| crystal | system | functional | mean qB(Ti) [e] | mean qB(Hf) [e] | mean qB(O) [e] |
|---|---|---|---|---|---|
| Ti-doped polar orthorhombic HfO2 (Pca2₁) with Ti on 6.25% of cation sites | clamped to the polar phase's (001) plane at +1% biaxial strain, in its own lowest orientation, one quasi-random Hf30Ti2O64 cell | r2SCAN+rVV10 | 2.36 | 2.73 | -1.35 |